DFT results

compound  system  theory  remark  equilibrium charge state over the entire bandgap of amorphous In2O3 [e]
Sn_In near the a-HfO2/a-In2O3 interface  a-In2O3 side of interface 1, d = 0.3 Å  HSE06  one site in one model; shallow levels aren't counted  1